First-principles data

orthorhombic Zr2WO12P2 / r²SCAN / incompressibility: 67 GPa; vs experimental value: bulk modulus = 61.3 GPa (298 K)
Nb35Ca5C39 (P4/m) / LDA / incompressibility: 286 GPa